First-principles data

At the r2SCAN+D3(BJ) level, TiSn₃SSe₇ (space group P3m1, #156) shows a formation energy of -0.65 eV/atom.
At the PET-MAD-S 1.6 (machine-learned potential) level, AgBr₄ (space group C2/m, #12) (remark: doubtful: it includes the strain energy of another functional's geometry) shows a formation energy of -0.27 eV/atom.
According to DFT-r2SCAN, USiS (space group P4/nmm, #129) (remark: doubtful) has a formation energy of -1.17 eV/atom.
At the MACE-MPA-0 (machine-learned potential) level, Zr₃NbGa₂C₂ (space group P3̄m1, #164) (P-3m1 order with 0% unlike pairs) shows a formation energy of -0.70 eV/atom.
According to WC, NbNi₃ (space group R3̄m, #166) (remark: doubtful: it includes the strain energy of another functional's geometry) has a formation energy of -0.28 eV/atom. In the lab, NbNi3 (δ) shows a formation enthalpy of -130 kJ/mol.
According to MS2, Cs₂MgGe (space group Cmcm, #63) (remark: doubtful: it includes the strain energy of another functional's geometry) has a formation energy of -0.06 eV/atom.
At the GAM level, H₂GaCl₅ (space group P1, #1) (remark: doubtful: it includes the strain energy of another functional's geometry) shows a formation energy of -0.85 eV/atom.
At the rev-vdW-DF2 level, NbSn₄S₈Se₂ (space group P3m1, #156) shows a formation energy of -0.57 eV/atom.
According to r2SCAN+rVV10, TiMnTe4 (space group P-3m1) has a formation energy of -0.61 eV/atom.
According to DFT-PBEsol, MgZn₂Te₃ (space group I4̄m2, #119) has a formation energy of -0.53 eV/atom.
At the MACE-MPA-0 (machine-learned potential) level, LaAg₇O₁₂ (space group Im3̄, #204) shows a formation energy of -0.55 eV/atom.
At the DFT-r2SCAN level, Ag₃InGa₂Se₆ (space group I4̄, #82) shows a formation energy of -0.54 eV/atom.
According to DFT-PBEsol, HfZrB (space group P21/m) (P21/m order with 54% unlike pairs) has a formation energy of -0.52 eV/atom.
According to MS-B86bl, CoPd₂Ni₉ (space group P4/mmm, #123) (remark: doubtful: it includes the strain energy of another functional's geometry) has a formation energy of 0.01 eV/atom.
At the DFT-PBEsol level, Pt₂AuTe₆ (space group P3̄1m, #162) shows a formation energy of -0.30 eV/atom.
According to DFT-r2SCAN, Sc₃BiS₂ (space group Immm, #71) has a formation energy of -1.57 eV/atom.
According to PET-OMat-S (machine-learned potential), MgTiIrAl (space group F-43m) has a formation energy of -0.65 eV/atom.
According to r2SCAN+rVV10, MgCd₂SnO₄ (space group Imm2, #44) has a formation energy of -1.44 eV/atom.
At the SOGGA level, AlBN₂ (space group P2₁/m, #11) (remark: doubtful: it includes the strain energy of another functional's geometry) shows a formation energy of 0.06 eV/atom.
At the DFT-PBEsol level, In₄SiS₄ (space group Cc, #9) shows a formation energy of -0.43 eV/atom.
At the SOGGA level, InB2P3 (space group P63/m) (remark: doubtful: it includes the strain energy of another functional's geometry) shows a formation energy of 0.26 eV/atom.
According to DFT (LDA), Cs₂PdTe₂ (space group Immm, #71) (remark: doubtful: it includes the strain energy of another functional's geometry) has a formation energy of -0.85 eV/atom.
According to r2SCAN-L, Zr₂Ta₂Ge₃ (space group C2/m, #12) (remark: doubtful: it includes the strain energy of another functional's geometry) has a formation energy of -0.36 eV/atom.
According to DFT-HSE06, Au₄Ge (space group I4/m, #87) has a formation energy of 0.07 eV/atom.
At the PET-OMat-S (machine-learned potential) level, niobium indium carbide MAX phase shows a formation energy of -0.45 eV/atom.
At the DFT-r2SCAN level, VTi₅ZrN₇ (space group R3m, #160) (remark: doubtful: it includes the strain energy of another functional's geometry) shows a formation energy of -1.83 eV/atom.
According to DFT-PBEsol, Mg₂NF (space group Fd3̄m, #227) has a formation energy of -1.78 eV/atom.
According to DFT-r2SCAN, Sc3GaAl4N8 (space group Cm) has a formation energy of -1.56 eV/atom.
At the MACE-MPA-0 (machine-learned potential) level, ScTi₂As (space group Cmcm, #63) shows a formation energy of -0.66 eV/atom.
At the DFT-PBEsol level, Mn₃CoGa₄ (space group P4/mmm, #123) shows a formation energy of -0.19 eV/atom.
According to DFT (LDA), Cd2Hg2SeTe3 (space group Cm) (remark: doubtful: it includes the strain energy of another functional's geometry) has a formation energy of -0.22 eV/atom.
At the TM level, MgSb₄O₈ (space group P1̄, #2) (remark: doubtful: it includes the strain energy of another functional's geometry) shows a formation energy of -1.54 eV/atom.